Simulation summary

Task: estimate the r²SCAN result for Ni at the Cu(111)/β-Si3N4(0001) coincidence interface (most stable site, one solute atom per 0.50 nm², matched at 9:1 surface cells, rotated by 0°, Si3N4 strained by -0.3% and -0.3%) (remark: an idealized interface, with no sites tried inside the Si3N4).
Answer: shortest Ni–N interatomic distance involving the solute 1.95 Å, shortest Ni–Si interatomic distance involving the solute 2.36 Å, shortest Ni–Cu interatomic distance involving the solute 2.42 Å, q_Bader of the Ni solute 0.03 e, local magnetic moment of the Ni solute from Hirshfeld analysis 0.00 Bohr magnetons and Voronoi volume of the Ni solute 11.8 Å^3